Calculated properties

- Ba2NaO6At [Fm-3m]: DFT-HSE06 formation energy -1.8 eV per atom